First-principles data

rhombohedral LaRu2NiGa4 [R-3m], (10-10) surface, d_slab = 6.0 Å by HSE (remark: doubtful: it includes the strain energy of another functional's geometry) => surface energy γ 1.68 J/m2
monoclinic Ca5VO6 [C2/m], neutral Ca vacancy defect (Va_{Ca}) (site 2 of 3), 36-atom supercell by HSE (remark: not the ground state) => computed energy of the lowest unoccupied state relative to the highest occupied state 2.482 eV, total magnetization of the cell 7 Bohr magnetons, highest spin moment of any atom 2.461 Bohr magnetons
monoclinic Rb2HOCl [P2_1/m], (010) surface, d_slab = 4.4 Å by GGA-PBEsol => CBM depth below vacuum 1.35 eV
β-BeO by r²SCAN => a 4.604 angstrom, c lattice constant 2.683 angstrom; vs measured: a = 4.75, c = 2.74 Å (β)